Computed values

1. Hg2Ge2P3Sb (C2): PET-OMat-S+D3(BJ) (machine-learned potential) enthalpy of formation 0.10 eV/atom
2. ScZrNi4Ga2 (P-6m2): DFT-LDA enthalpy of formation -0.64 eV/atom
3. ZnCdSn2P2As2 (C2): r2SCAN meta-GGA enthalpy of formation -0.22 eV/atom
4. TeSO4 (Ima2, no. 46): DFT (PBEsol) enthalpy of formation -1.10 eV/atom
5. CuAgCl6 (R-3, no. 148): HSE06 hybrid DFT (remark: doubtful: a missing or small moment may come from starting with too little spin, or none) enthalpy of formation -0.05 eV/atom
6. cubic AlLaO3: r2SCAN meta-GGA enthalpy of formation -3.62 eV/atom [measured: La2Al2O6 (R-3c): formation enthalpy = -3588 kJ/mol (298 K)]
7. HgAg2SiTe4 (I-42m, no. 121): DFT-LDA enthalpy of formation -0.04 eV/atom
8. MoTi3N4 (Pmmm): DFT (PBEsol) enthalpy of formation -1.53 eV/atom
9. Ag2CaBaAsP (C2/m, no. 12): r2SCAN+D3(BJ)-ATM+SOC (remark: doubtful: it includes the strain energy of another functional's geometry) enthalpy of formation -0.90 eV/atom
10. TaLaN2Se (P4mm, no. 99): DFT (PBEsol) enthalpy of formation -1.46 eV/atom
11. CdGeTeO6 (P312): HSE06 hybrid DFT enthalpy of formation -1.31 eV/atom
12. Cu2CdGeSTe3 (Cm): AM05 (remark: doubtful: it includes the strain energy of another functional's geometry) enthalpy of formation -0.18 eV/atom
13. Sc2SbTe (P4/mmm): r2SCAN meta-GGA enthalpy of formation -1.25 eV/atom
14. Ir2PdCd3 (Cmmm): HSE06 hybrid DFT enthalpy of formation -0.02 eV/atom
15. Hg6SSe5 (P3m1, no. 156): r2SCAN meta-GGA enthalpy of formation -0.24 eV/atom
16. AlGa3Ca (I4mm, no. 107): r2SCAN meta-GGA enthalpy of formation -0.38 eV/atom
17. VCo (Pm-3m, no. 221): RPA@PBEsol (remark: doubtful: it includes the strain energy of another functional's geometry) enthalpy of formation -0.10 eV/atom
18. HfSe2Br2 (P-1, no. 2): HSE06+D3(BJ) enthalpy of formation -1.34 eV/atom
19. ordered Ta0.25Nb0.75Mo (Pmmm, no. 47): r2SCAN+SOC enthalpy of formation -0.15 eV/atom
20. MnPt7 (Fm-3m): DFT (PBEsol) (remark: not the ground state) enthalpy of formation -0.15 eV/atom
21. Ga3La2Ge (Pmm2, no. 25): HSE06 hybrid DFT enthalpy of formation -0.86 eV/atom
22. BiSbO4 (P1): r2SCAN meta-GGA enthalpy of formation -1.30 eV/atom
23. Nb3Cu (Pm-3n): PET-OMAD-S (machine-learned potential) enthalpy of formation 0.09 eV/atom
24. CuAgCdSnSTe3 (P1): r2SCAN+SOC (remark: doubtful: it includes the strain energy of another functional's geometry) enthalpy of formation -0.31 eV/atom
25. In2AsSb (P-4m2): PET-OMAD-S (machine-learned potential) enthalpy of formation -0.12 eV/atom
26. CoTiNi2N (P4/mmm): MACE-MPA-0 (machine-learned potential) enthalpy of formation -0.11 eV/atom
27. ZnCdMgS3 (R3m, no. 160): DFT (PBEsol) enthalpy of formation -0.94 eV/atom
28. Ga5P2As2Sb (R3m): PET-OMAD-S (machine-learned potential) enthalpy of formation -0.27 eV/atom
29. AlMoTi6C4 (P-6m2, no. 187): DFT (PBEsol) enthalpy of formation -0.71 eV/atom
30. ZrSn3S8 (R-3m): DFT (PBEsol) enthalpy of formation -0.67 eV/atom
31. Pb2MgS3 (Immm, no. 71): PET-OMAD-S (machine-learned potential) enthalpy of formation -0.81 eV/atom
32. ordered PtSe1.5Te0.5 (P3m1, no. 156): BEEF-vdW enthalpy of formation -0.33 eV/atom